[r²SCAN+rVV10] Fe3Ru2F15 [P-1]: net magnetization = 0.35 μB per atom
[HSE] chalcopyrite AgGaSe2: net magnetization = 0.00 μB per atom
[r²SCANh] alpha-NaAlO2: V/N = 9.3 A^3/atom
[r²SCAN] Tm5Al2Sb [Fmmm]: crystal density = 8.36 g/cm³, energy relative to competing phases = 8 meV per atom, density of states at the Fermi energy = 0.63 per eV per atom